Computed values

A C atom (in CH2O2; bonded to H and 2 O, and to C of the surface) of reacted HCOOH (turned into C2H5O2 (with CH3 from the slab, on Si)) on SiO$_{2}$ (amorphous, Si-CH$_{3}$ coverage 4.1 nm⁻²) (areal coverage of 0.69 per square nanometer) was studied in r2SCAN on r2SCAN+rVV10 geometries (remark: one small patch, and a learned potential made the glass; other products may be lower), where its C Bader charge (ground state) equals 1.05 e, its final-state Bader charge of C, including the core-hole charge equals -0.06 e and its core-hole-induced increase in the adsorbate's Bader electron count (overestimates CT) equals 0.67.